DFT results

MnIn15Te8S16 (Cm) / HSEsol / density 4.43 g/cm³ / energy above competing phases 63 meV/atom
CdIn₂GeN₄ (I-42m, no. 121) / HSE06 hybrid DFT / calculated least direct gap 1.19 eV